rVV10 run on Cu2SnCl6 (R3), nanosheet, 2L finished: electron effective mass = 0.29 electron masses
PBEsol run on CrPd3Au (C2/c), (001) slab, film thickness 9.0 Å (remark: not the ground state) finished: surface energy = 1.53 J/m²
r2SCAN run on Y2Ni4Ga3Si (P-4m2) finished: lattice constant a = 3.990 Å, lattice constant c = 9.837 Å
HSE06 run on cubic perovskite BaFeO3, chlorine-for-oxygen substitution (Cl_O), 1/24 substitution finished: net spin moment of the cell = 33 μB, largest spin moment on one atom = 3.809 μB
SevenNet-0 (machine-learned potential) run on Zr3AlN (Cmcm), titanium-for-zirconium substitution (Ti_Zr) (14-fold site), 1/18 substitution finished: substitution energy = 0.19 eV
AM05 run on NaCuBrI (P3m1), (11-20) slab, film thickness 4.3 Å finished: surface energy = 0.12 J/m²
MS1 run on monoclinic gallium telluride (C2/m), tin-for-tellurium substitution (Sn_Te) (site 3 of 3), 1/18 substitution finished: theoretical widest gap near the Fermi level = 0.517 eV, theoretical gap between filled and empty levels = 0.000 eV; vs measured: undoped GaTe (monoclinic, C2/m): band gap 1.7 eV
r2SCAN run on Nb2Mo3Si10 (Fmmm) finished: density of states within about 0.4 eV of the Fermi level = 0.229 states/eV per atom
HSE06 run on Ni2SnSb (Pmmn), (100) slab, film thickness 11.9 Å finished: density of states within about 0.2 eV of the Fermi level = 0.410 states/eV per atom
r2SCAN run on HfMoN2 (Pnma) finished: lattice constant a = 5.481 Å, lattice constant b = 3.026 Å, lattice constant c = 10.46 Å, density = 11.59 g/cm³, mean distance to the nearest neighbour = 2.153 Å, shortest distance between two atoms = 2.108 Å
r2SCAN run on Ta2NbSi2 (P4/mbm) finished: volume = 15.7 Å³ per atom
HISS run on Cd2SSe (Pmmn), (001) slab, film thickness 7.8 Å finished: theoretical smallest direct gap = 1.112 eV